crystal  system  theory  remark  result
nitrogen incorporated in place of oxygen in a low-density amorphous InGaZnO$_4$ network (mass density 5.24 g/cm³)  O site originally coordinated by Ga (1.83 Å), Zn (1.98 Å) and In (2.05 Å)  DD-PBE0  a learned potential made the glass; not checked against measurements, and a related check on crystals missed; a single hole may be bound too weakly; one site in one model  (+/0) CTL below the CBM 2.53 eV; (0/-) CTL below the CBM 1.40 eV; (+/0) CTL above the VBM 1.20 eV; (0/-) CTL above the VBM 2.33 eV
amorphous SiO2 with 4.1 OH per nm²  band of the Si-O stretch of OH bonded to Si (mixed with the motion of the slab's own bonds; symmetric Si-O stretch of OH bonded to Si; the lower in wavenumber of 2 such; one mode per cell) at the reacting site after the step O-H* + SiMe3Cl → O-SiMe3* + HCl, 1.5 nm² cell  r2SCAN+rVV10  not checked against measurements; one small patch, and a learned potential made the glass; the product may have lower forms  integrated IR absorption intensity per cell, polarised along the surface normal 23 km/mol